Simulation summary

| Crystal | Space group | Theory | Result |
|---|---|---|---|
| Mg2In3TiS8 | R-3m, rhombohedral | r2SCAN | electrons per atom (filled shells, In 5s) 0.9; band centre from the valence band top (filled shells, In 5s) -7.12 eV; electrons per atom (filled shells, In 5p) 1.5; electrons per atom (filled shells, Ti 3d) 2.5; band centre from the valence band top (filled shells, Ti 3d) -2.36 eV; electrons per atom (filled shells, S 3p) 4.9 |
| ScNiAu2 | I-4m2, tetragonal | r2SCAN | electrons per atom (filled shells, Sc 3d) 2.0; band centre from the Fermi level (filled shells, Sc 3d) -2.89 eV; electrons per atom (filled shells, Ni 3d) 9.0; band centre from the Fermi level (filled shells, Ni 3d) -1.43 eV; electrons per atom (filled shells, Au 5d) 9.6; band centre from the Fermi level (filled shells, Au 5d) -5.28 eV |
| KBiSn2F8 | P2/m, monoclinic | r2SCAN+rVV10 | electrons per atom (filled shells, Sn 5s) 1.7; band centre from the valence band top (filled shells, Sn 5s) -3.67 eV; electrons per atom (filled shells, Sn 5p) 0.9; band centre from the valence band top (filled shells, Sn 5p) -4.26 eV; electrons per atom (filled shells, F 2p) 5.6; band centre from the valence band top (filled shells, F 2p) -4.36 eV |
| ordered ScIn0.5Ga0.5 | P4/mmm, tetragonal | r2SCAN | electrons per atom (filled shells, Sc 3d) 1.9; band centre from the Fermi level (filled shells, Sc 3d) -1.65 eV; electrons per atom (filled shells, In 5s) 1.1; band centre from the Fermi level (filled shells, In 5s) -5.98 eV; electrons per atom (filled shells, In 5p) 2.4; band centre from the Fermi level (filled shells, In 5p) -2.68 eV |
| BaLaGe2 | Cmcm, orthorhombic | r2SCAN | electrons per atom (filled shells, Ge 4s) 1.5; band centre from the Fermi level (filled shells, Ge 4s) -8.35 eV; electrons per atom (filled shells, Ge 4p) 3.0; band centre from the Fermi level (filled shells, Ge 4p) -2.44 eV |
| RbP11 | P21/m, monoclinic | r2SCAN+rVV10 | electrons per atom (filled shells, Rb 4p) 6.0; band centre from the valence band top (filled shells, Rb 4p) -11.26 eV; electrons per atom (filled shells, P 3p) 3.4; band centre from the valence band top (filled shells, P 3p) -3.91 eV |
| VWB3 | Cmcm, orthorhombic | r2SCAN | electrons per atom (filled shells, V 3d) 3.9; band centre from the Fermi level (filled shells, V 3d) -3.25 eV; electrons per atom (filled shells, W 5d) 4.9; band centre from the Fermi level (filled shells, W 5d) -4.44 eV; electrons per atom (filled shells, B 2p) 2.6; band centre from the Fermi level (filled shells, B 2p) -6.29 eV |
| C6H4Cl2N2NiO | P2/c, monoclinic | r2SCAN+rVV10 | electrons per atom (filled shells, Ni 3d) 8.3; band centre from the valence band top (filled shells, Ni 3d) -1.90 eV; electrons per atom (filled shells, C 2p) 2.7; band centre from the valence band top (filled shells, C 2p) -5.19 eV; electrons per atom (filled shells, O 2p) 3.7; band centre from the valence band top (filled shells, O 2p) -6.58 eV |
| La3Au3Zn | C2/m | r2SCAN | electrons per atom (filled shells, La 5d) 2.3; band centre from the Fermi level (filled shells, La 5d) -2.18 eV; electrons per atom (filled shells, La 4f) 0.2; band centre from the Fermi level (filled shells, La 4f) -2.03 eV; electrons per atom (filled shells, Au 5d) 9.6; band centre from the Fermi level (filled shells, Au 5d) -4.99 eV |
| Sr2ZnSbO6 | I4/m, tetragonal | r2SCAN | electrons per atom (filled shells, Zn 3d) 9.9; band centre from the Fermi level (filled shells, Zn 3d) -4.50 eV; electrons per atom (filled shells, Sb 5s) 0.6; band centre from the Fermi level (filled shells, Sb 5s) -7.72 eV; electrons per atom (filled shells, Sb 5p) 1.0; band centre from the Fermi level (filled shells, Sb 5p) -4.28 eV |
| Y4SnSeS2 | P2/m, monoclinic | r2SCAN | electrons per atom (filled shells, Y 4d) 2.1; electrons per atom (filled shells, Sn 5s) 1.3; band centre from the Fermi level (filled shells, Sn 5s) -7.58 eV; electrons per atom (filled shells, Sn 5p) 3.2; band centre from the Fermi level (filled shells, Sn 5p) -1.86 eV; electrons per atom (filled shells, Se 4p) 4.6 |
| C16H16N4OS | P-1, triclinic | r2SCAN+rVV10 | electrons per atom (filled shells, C 2p) 2.7; band centre from the valence band top (filled shells, C 2p) -5.37 eV; electrons per atom (filled shells, H 1s) 0.7; band centre from the valence band top (filled shells, H 1s) -6.20 eV; electrons per atom (filled shells, O 2p) 4.1; band centre from the valence band top (filled shells, O 2p) -4.89 eV |
| C15H10N4O2 | P-1, triclinic | r2SCAN+rVV10 | electrons per atom (filled shells, C 2p) 2.7; band centre from the valence band top (filled shells, C 2p) -4.82 eV; electrons per atom (filled shells, H 1s) 0.7; band centre from the valence band top (filled shells, H 1s) -5.52 eV; electrons per atom (filled shells, O 2p) 4.6; band centre from the valence band top (filled shells, O 2p) -3.31 eV |
| Tc3Se4I | P21/c, monoclinic | r2SCAN+rVV10 | electrons per atom (filled shells, Tc 4d) 5.8; band centre from the valence band top (filled shells, Tc 4d) -2.91 eV; electrons per atom (filled shells, Se 4p) 4.3; band centre from the valence band top (filled shells, Se 4p) -2.99 eV; electrons per atom (filled shells, I 5p) 5.2; band centre from the valence band top (filled shells, I 5p) -2.31 eV |
| Remeika phase Sm3Rh4Sn13 | - | r2SCAN | electrons per atom (filled shells, Sm 5d) 2.2; band centre from the Fermi level (filled shells, Sm 5d) -2.82 eV; electrons per atom (filled shells, Rh 4d) 8.5; band centre from the Fermi level (filled shells, Rh 4d) -3.00 eV; electrons per atom (filled shells, Sn 5s) 1.5; band centre from the Fermi level (filled shells, Sn 5s) -7.41 eV |
| BaZr4Te8 | R-3m, rhombohedral | r2SCAN+rVV10 | electrons per atom (filled shells, Te 5p) 4.5; band centre from the Fermi level (filled shells, Te 5p) -3.15 eV |
| BaPtP2 | P2/m | r2SCAN | electrons per atom (filled shells, Ba 5p) 6.0; band centre from the Fermi level (filled shells, Ba 5p) -14.01 eV; electrons per atom (filled shells, Pt 5d) 8.9; band centre from the Fermi level (filled shells, Pt 5d) -4.13 eV; electrons per atom (filled shells, P 3p) 3.9; band centre from the Fermi level (filled shells, P 3p) -4.04 eV |
| CoAs2Te2O10 | P-1, triclinic | r2SCAN+U | electrons per atom (filled shells, Co 3d) 7.2; band centre from the valence band top (filled shells, Co 3d) -2.21 eV; electrons per atom (filled shells, As 4s) 0.7; band centre from the valence band top (filled shells, As 4s) -10.21 eV; electrons per atom (filled shells, As 4p) 1.2; band centre from the valence band top (filled shells, As 4p) -6.13 eV |
| Y3Zn9Al2 | Immm, orthorhombic | r2SCAN | electrons per atom (filled shells, Y 4d) 2.7; band centre from the Fermi level (filled shells, Y 4d) -2.08 eV; electrons per atom (filled shells, Zn 3d) 9.9; band centre from the Fermi level (filled shells, Zn 3d) -7.49 eV; electrons per atom (filled shells, Al 3p) 3.2; band centre from the Fermi level (filled shells, Al 3p) -3.09 eV |
| ordered LiTe0.5S1.5 | P21/c, monoclinic | r2SCAN | electrons per atom (filled shells, Te 5s) 1.8; band centre from the valence band top (filled shells, Te 5s) -11.79 eV; electrons per atom (filled shells, Te 5p) 3.1; electrons per atom (filled shells, S 3p) 4.9; band centre from the valence band top (filled shells, S 3p) -2.15 eV |
| C8H8Cu2N8 | P21/c, monoclinic | r2SCAN+rVV10 | electrons per atom (filled shells, Cu 3d) 9.6; band centre from the valence band top (filled shells, Cu 3d) -1.03 eV; electrons per atom (filled shells, C 2p) 2.5; band centre from the valence band top (filled shells, C 2p) -6.10 eV; electrons per atom (filled shells, N 2p) 3.2; band centre from the valence band top (filled shells, N 2p) -5.49 eV |
| TiFe22B6 | Fm-3m, cubic | r2SCAN | electrons per atom (filled shells, Ti 3d) 2.9; band centre from the Fermi level (filled shells, Ti 3d) -2.48 eV; electrons per atom (filled shells, Fe 3d) 6.7; band centre from the Fermi level (filled shells, Fe 3d) -2.77 eV; electrons per atom (filled shells, B 2p) 2.9; band centre from the Fermi level (filled shells, B 2p) -4.41 eV |
| spinel ZnIn2O4 | Fd-3m | r2SCAN | electrons per atom (filled shells, Zn 3d) 9.9; band centre from the valence band top (filled shells, Zn 3d) -4.01 eV; electrons per atom (filled shells, In 5s) 0.5; band centre from the valence band top (filled shells, In 5s) -4.35 eV; electrons per atom (filled shells, In 5p) 0.7; band centre from the valence band top (filled shells, In 5p) -2.80 eV |
| MnCu3Zn6 | P21/m, monoclinic | r2SCAN | electrons per atom (filled shells, Mn 3d) 5.7; band centre from the Fermi level (filled shells, Mn 3d) -3.29 eV; electrons per atom (filled shells, Cu 3d) 9.8; band centre from the Fermi level (filled shells, Cu 3d) -3.37 eV; electrons per atom (filled shells, Zn 3d) 10; band centre from the Fermi level (filled shells, Zn 3d) -7.79 eV |
| Ca2CrO4(IO3)2·H2O | P21/c | r2SCAN | electrons per atom (filled shells, Cr 3d) 3.9; band centre from the valence band top (filled shells, Cr 3d) -3.52 eV; electrons per atom (filled shells, H 1s) 0.3; band centre from the valence band top (filled shells, H 1s) -6.41 eV; electrons per atom (filled shells, I 5p) 2.2; band centre from the valence band top (filled shells, I 5p) -4.66 eV |
| SrSiTeO6 | P312, trigonal | r2SCAN | electrons per atom (filled shells, O 2p) 5.1; band centre from the valence band top (filled shells, O 2p) -2.04 eV |
| ScMo2 | P63/mmc | r2SCAN | electrons per atom (filled shells, Sc 3d) 1.7; band centre from the Fermi level (filled shells, Sc 3d) -1.29 eV; electrons per atom (filled shells, Mo 4d) 5.3; band centre from the Fermi level (filled shells, Mo 4d) -2.01 eV |
| TiFeIrSn | F-43m, cubic | r2SCAN | electrons per atom (filled shells, Ti 3d) 2.9; band centre from the Fermi level (filled shells, Ti 3d) -2.36 eV; electrons per atom (filled shells, Fe 3d) 6.9; band centre from the Fermi level (filled shells, Fe 3d) -1.92 eV; electrons per atom (filled shells, Ir 5d) 8.1; band centre from the Fermi level (filled shells, Ir 5d) -3.39 eV |
| La2Zn3Sn3 | Pmmm | r2SCAN | electrons per atom (filled shells, Sn 5s) 1.5; band centre from the Fermi level (filled shells, Sn 5s) -7.14 eV; electrons per atom (filled shells, Sn 5p) 2.8; band centre from the Fermi level (filled shells, Sn 5p) -2.41 eV |
| Ca8Pt2Sn | C2/m, monoclinic | r2SCAN | electrons per atom (filled shells, Pt 5d) 9.5; band centre from the Fermi level (filled shells, Pt 5d) -3.13 eV; electrons per atom (filled shells, Sn 5s) 1.8; band centre from the Fermi level (filled shells, Sn 5s) -7.06 eV; electrons per atom (filled shells, Sn 5p) 4.4; band centre from the Fermi level (filled shells, Sn 5p) -1.68 eV |
| TlPbFeBr5 | C2/c | r2SCAN+U+rVV10 | electrons per atom (filled shells, Tl 6s) 2.0; band centre from the valence band top (filled shells, Tl 6s) -3.71 eV; electrons per atom (filled shells, Tl 6p) 0.8; electrons per atom (filled shells, Pb 6s) 2.0; band centre from the valence band top (filled shells, Pb 6s) -6.63 eV; electrons per atom (filled shells, Pb 6p) 1.4 |
| Ba2CeNbO6 | C2/m, monoclinic | r2SCAN+U | electrons per atom (filled shells, Ba 5p) 5.9; band centre from the valence band top (filled shells, Ba 5p) -13.74 eV; electrons per atom (filled shells, Ce 5d) 1.2; band centre from the valence band top (filled shells, Ce 5d) -5.11 eV; electrons per atom (filled shells, Ce 4f) 1.3; band centre from the valence band top (filled shells, Ce 4f) -0.51 eV |